Calculations on a Re-for-Sr substitution (ReSr) (8-fold site) in HfO$_{3}$Sr (Cmcm, No. 63) (1 of 8 replaced) with MACE-MPA-0+D3(BJ) (machine-learned potential) (remark: doubtful: the cell's symmetry or starting geometry may have kept it from a lower structure) yield a substitution energy of 9.12 eV.